First-principles data

| Formula | Symmetry | System | Functional | Remark | Result |
|---|---|---|---|---|---|
| Ti2N2IBr | Pmm2, orthorhombic | - | PBE+D3(BJ) | - | ΔH_f -1.43 eV atom⁻¹ |
| AlIn2YN4 | I4/mmm, tetragonal | at 2 GPa | HSE03 | - | theoretical smallest valence-to-conduction band gap at the same k-point 1.476 eV |
| Ge2Sb2Se5 | Cm | -0.8% biaxial strain in the (010) plane | optB88-vdW | - | volume 27.4 Å3/atom |
| NbSi5C6 | P3m1, trigonal | - | MACE-MPA-0 (machine-learned potential) | without LO-TO splitting | top zone-centre optical mode 854 cm⁻¹ |
| MoWTe4 | Pmma, orthorhombic | - | r2SCAN+rVV10 | doubtful: it includes the strain energy of another functional's geometry | ΔH_f -0.19 eV atom⁻¹ |
| Sn2MnLiF11 | C2/m, monoclinic | - | PBE+U | - | maximum spin magnetic moment on a single atom 4.670 μ_B |
| ZrS2 | - | 2D slab, +2% biaxial strain in its plane | PBEsol | - | elastic strain energy 8.258 meV/atom; average in-plane stress (tensile positive) 1.718 N/m |
| Ir2Co5Ni | C2/m | - | PBEsol | - | ΔH_f 0.04 eV atom⁻¹ |
| BiSbO4 | P21/c, monoclinic | -3% biaxial strain in the (001) plane | GLLB-SC | - | theoretical band gap E_g 3.04 eV |
| ScTe | P63/mmc, hexagonal | - | PBEsol | - | density of electronic states g(E) within roughly 0.2 eV on either side of the Fermi level 0.527 states/eV per atom |
| Mo3WS4Te4 | P3m1, trigonal | -2.25% uniaxial strain along [11-20], other dimensions held | rev-vdW-DF2 | - | elastic strain energy 6.649 meV/atom; uniaxial normal stress (compression negative) -4.304 GPa |
| Zr3HfS8 | I-42m, tetragonal | at 1.5 GPa | r²SCAN | - | electron band mass 0.31 m₀ |